DFT results

Compound & Functional & Result \\
\hline
Zn substituting for W in free-standing monolayer 2H-WS2 & rev-vdW-DF2 & lowest-energy charge state for a mid-gap Fermi level 0.00 e \\
In substituting for Se in free-standing monolayer 2H-WSe2 & rev-vdW-DF2 & lowest-energy charge state for a mid-gap Fermi level 0.00 e \\
Ge substituting for S in free-standing monolayer 2H-MoS2 & dielectric-dependent range-separated hybrid r2SCAN & lowest-energy charge state for a mid-gap Fermi level 0.00 e; stable charge state, max. 1 e; lowest thermodynamically stable charge state -2 e \\
chromium interstitial embedded in the layer of an unsupported 2H-MoSe2 monolayer & HSE06 hybrid DFT & lowest-energy charge state for a mid-gap Fermi level 0.00 e; stable charge state, max. 1 e; lowest thermodynamically stable charge state -1 e \\